Compound & Space group & Functional & Shear modulus of elasticity [GPa] & Tensile modulus [GPa] \\
\hline
Zr3Co2Ni2Sn3 & I-4m2 & DFT (PBEsol) & 76 & 194 \\